Computed values

[r2SCAN meta-GGA] ordered Ga0.5Al0.5N (Cm, monoclinic), ordering with Cm symmetry, 56% of pairs unlike (remark: doubtful: it includes the strain energy of another functional's geometry): relative energy taking the Cm atomic ordering with 50% unlike-species pairs as zero = -0.880 meV per atom